trigonal ordered InAs0.5P0.5(11-20) slab (P3m1, no. 156), d_slab = 6.3 Å / MACE-MPA-0 (machine-learned potential) / surface energy 0.5 J/m²
cubic PtSnSe(001) slab (P213, no. 198), d_slab = 12.7 Å / PET-OMat-S (machine-learned potential) / surface energy 0.7 J/m²
tetragonal CdInGaSe4 (I-4, no. 82), H_i⁰, 35-atom cell, chemical potentials of the pure elements / DFT (r2SCAN) (remark: doubtful) / defect formation energy 1.7 eV
monoclinic ordered W1.5Mo0.5S3O (Cm, no. 8) / PET-MAD-S 1.6+D3(BJ) (machine-learned potential) / bulk modulus 58 GPa
2H-WS2 (P63/mmc) / HSE06@PBE / calculated band gap 1.5 eV [experimental value: band gap 1.35 eV (indirect, bulk)]
Sc3InN4 (Pmmm), neutral N vacancy (site 3 of 3), 32-atom cell, from the pure elements / DFT (PBE) / defect formation energy 2.1 eV
Bi3SbAs2Se3Te6, two-dimensional (2D) nanosheet / HSEsol / calculated band gap 0.8 eV
orthorhombic ordered In0.5Ga0.5P0.5As0.5(100) slab (Pmn21, no. 31), d_slab = 8.3 Å / PW91 / electron affinity 4.0 eV
trigonal germanium carbide (P3m1, no. 156), B_C (site 4 of 5), on 1 of 20 sublattice sites / rVV10 / calculated widest gap near the Fermi level 1.674 eV / calculated gap between filled and empty levels 0.000 eV
hexagonal TaSiC2 (P63mc, no. 186), v_Si⁰, calculated in a cell of 32 atoms / DFT (PBEsol) / mean outward shift of the defect site's first shell of neighbours 0.168 Å / largest shift of a host atom 0.191 Å
monoclinic ordered Hf0.5Zr0.5S1.5Se0.5 (Cm, no. 8) / PBE+D3(BJ) / volume 22 Å³ per atom
CdZn3O4 (Amm2) / DFT (PBEsol) / lattice constant a 3.305 Å / lattice constant b 7.863 Å / lattice constant c 8.285 Å / density 5.746 g/cm³ / mean distance to the nearest neighbour 1.983 Å / mean distance from Zn to its 4 nearest neighbours 1.989 Å
tetragonal zinc gallium sulfide(101) slab (I-42m, no. 121), d_slab = 18.6 Å / DFT (PBEsol) / ionization potential 6.3 eV
tetragonal YInN2(001) slab (I41/amd, no. 141), d_slab = 4.6 Å / DFT (PBEsol) / calculated band gap 0.0 eV
hexagonal Sn3Ge3P5N3 (P-6, no. 174) / MACE-MPA-0 (machine-learned potential) (remark: doubtful: it relaxed to a cell whose proportions differ from the given one's by over 8%) / bulk modulus 38 GPa
monoclinic Ga2AlAs3 (P2, no. 3), Sb_As (next to 2 Al and 2 Ga), on 1 of 12 sublattice sites / DFT (PBEsol) (remark: doubtful: it includes the strain energy of another functional's geometry) / substitution energy 0.7 eV
strontianite (strontium carbonate), (010) slab, d_slab = 10.3 Å / DFT (r2SCAN) (remark: doubtful: it includes the strain energy of another functional's geometry) / surface energy 0.9 J/m²
tetragonal TiVC2 (P4/mmm, no. 123), Mn_Ti, on 1 of 8 sublattice sites / DFT (r2SCAN) / density of states within about 0.4 eV of the Fermi level 0.395 states/eV per atom / spin polarisation near the Fermi level 2.71 % / net spin moment of the cell 2.686 μB / largest spin moment on one atom 2.279 μB
tetragonal Li3PS2Se2 (P-421m, no. 113), v_S⁰, calculated in a cell of 32 atoms / DFT (r2SCAN) / calculated widest gap near the Fermi level 2.243 eV / calculated gap between filled and empty levels 2.243 eV
L11 NiCu(11-20) slab, d_slab = 4.9 Å / DFT (PBEsol) (remark: doubtful) / net moment 0.2 μB per atom
rhombohedral ordered SnS0.5Se0.5 (R-3m, no. 166) / hybrid DFT (HSE06) (remark: doubtful: the k-points may have missed a band edge, or a crossing of bands) / calculated smallest direct gap 0.338 eV
alpha-arsenic, two-dimensional (2D) nanosheet, 2-layer-thick film / r²SCAN+D3(BJ) / cleavage energy 0.4 J/m²
nickel monoselenide, (11-20)-oriented film, ~10 Å thick / DFT (PBEsol) / calculated band gap 0.0 eV
ordered Sn0.5Ge0.5Se2, two-dimensional (2D) nanosheet / PW91 / ionization potential 5.9 eV